We ran r²SCAN on the Mössbauer hyperfine parameters of 193Ir in Ir2 Th1 (Fd-3m, cubic) and found that its δIS (Ir, rel. to Ir metal) is 0.88 mm/s.
We ran r²SCAN on the Mössbauer hyperfine parameters of 193Ir in Ir3 La1 Pd2 (P6/mmm, hexagonal) and found that its δIS (Ir, rel. to Ir metal) is 1.01 mm/s.